GaAlPSb (R3m), neutral Sb-on-Al antisite, 28-atom cell by PBEsol → avg. 1NN radial relaxation around the defect (+ outward, − inward) 0.282 Å, maximum change in position of a host atom 0.830 Å
ZrTi (P-3m1) by PBEsol → volume 19.6 Å³/atom
4H-ZnS (P63mc), Al substituting for Zn (site 2 of 2), 6.25% Al by PBEsol+D3 → calculated max. energy gap near EF 1.822 eV, calculated E_gap (HOMO-LUMO) 0.000 eV; vs measured: undoped ZnS (4H, P63mc): band gap = 3.85 eV
MgY2C2 (P-6m2), (11-20) slab, 3.7 Å thin film by LDA (remark: doubtful: it includes the strain energy of another functional's geometry) → surface energy per unit area 1.04 J/m^2